With DFT (LDA), we obtain for a 2D sheet of NbWSe$_4$ in C2/m, no. 12 (2-layer-thick film) a DOS near E$_F$ (about ±0.2 eV) of 0.559 states/eV per atom.

Calculations on the (10-10) surface of LiZrTa in P63/mmc (4.1 Å film) with optB88-vdW yield a DOS near E$_F$ (about ±0.2 eV) of 1.212 states/eV per atom.